r2SCAN+rVV10 gives the band of the wag of NH2 bonded to Si (3 modes per cell) at the reacting site before the step N-H* + SiMe3(NMe2) → N-SiMe3* + HNMe2 on 2×1-reconstructed (100) face of silicon with each row consisting of identically oriented NH<sub>2</sub>–Si–Si–H dimers (lateral cell size 1.2 nm²) (remark: not checked against measurements) an out-of-plane IR intensity per cell of 150 km/mol. DFT (PBEsol) gives the band of the antisymmetric deformation of CH3 bonded to Si (4 modes per cell) at the reacting site after the step O-H* + SiMe3(NC4H8) → O-SiMe2(NC4H8)* + CH4 on α-cristobalite SiO<sub>2</sub>(101) surface with 4.9 single silanol groups per nm² (lateral cell size 1.6 nm²) (remark: not checked against measurements; the product may have lower forms; rough, from few k-points) a total in-plane IR intensity per cell (both components added) of 8.4 km/mol. rev-vdW-DF2 predicts that the band of the C-O stretch of CO bonded to Ru (the lower in wavenumber of 2 such; one mode per cell) at the reacting site after the step Ru(chd)(CO)3 → Ru(chd)(CO)2* + CO (chd = 1,3-cyclohexadiene) on β-Si3N4(0001) with 6.0 NH2 and 6.0 NH per nm² (1.5 nm² cell) (remark: not checked against measurements; the product may have lower forms) has an out-of-plane IR intensity per cell of 0.4 km/mol. DFT (PBEsol) gives the band of the bend of CH bonded to two C and Ru (the 2nd highest in wavenumber of 5 such; 2 modes per cell) at the reacting site after the step RuCp2 → C10H9Ru* + H* (RuCp2 dissociates at a C-H bond of a ring) on Ru(0001) with 0.25 ML of O in hcp hollows, (2×2) (lateral cell size 1.0 nm²) (remark: not checked against measurements; the product may have lower forms) an out-of-plane IR intensity per cell of 0.3 km/mol. DFT (PBEsol) gives the band of the C-H stretch of CH3 bonded to N (the lower in wavenumber of 2 such; one mode per cell) at the reacting site after the step SiMe2(NMe2)2 → SiMe2(NMe2)* + NMe2* on adsorbate-free monoclinic HfO<sub>2</sub>(-111) (lateral cell size 1.3 nm²) (remark: not checked against measurements; the product may have lower forms) an out-of-plane IR intensity per cell of 3.2 km/mol. DFT (PBEsol) gives the band of the wag of SiH2 bonded to N and O (mixed with the scissor of SiH2 bonded to N and O; one mode per cell) at the reacting site before the step O-H* + O-SiH2(NEt2)* → (O)2SiH2* + HNEt2 (earlier: SiH2(NEt2)2 binds at O-H and loses NEt2 as HNEt2) on OH-terminated amorphous InGaZnO<sub>4</sub> (6.9 OH nm⁻²) (lateral cell size 1.2 nm²) (remark: not checked against measurements; one small patch, and a learned potential made the glass; rough, from few k-points) a total in-plane IR intensity per cell (both components added) of 42 km/mol. DFT (PBEsol) gives the band of the rock of CH2 bonded to C and Ru (mixed with the bend of OH bonded to two Al; twist of CH2 bonded to C and Ru; the 3rd highest in wavenumber of 3 such; one mode per cell) at the reacting site after the step Ru(dmbd)(CO)3 → Ru(dmbd)(CO)2* + CO (dmbd = 2,3-dimethylbutadiene) on hydroxylated α-Al2O3(0001), with 15.3 bridging OH per nm² (1.4 nm² cell) (remark: not checked against measurements; the product may have lower forms) an out-of-plane IR intensity per cell of 0.7 km/mol. DFT (PBEsol) predicts that the band of the symmetric N-C stretch of CH3 bonded to N (4 modes per cell) at the reacting site after the step Hf(NMe2)4 → Hf(NMe2)3* + NMe2* on clean Ir(111) surface (lateral cell size 1.0 nm²) (remark: not checked against measurements; the product may have lower forms) has an out-of-plane IR intensity per cell of 40 km/mol. r2SCAN+rVV10 predicts that the band of the O-H stretch of OH bonded to Hf and two Zr (one mode per cell) at the reacting site after the step O-H* + HfCl4 → O-HfCl3* + HCl on hydroxyl-covered monoclinic ZrO<sub>2</sub>(001) with 7.5 bridged OH groups per nm² (lateral cell size 1.1 nm²) (remark: not checked against measurements; the product may have lower forms) has an out-of-plane IR intensity per cell of 1.4 km/mol.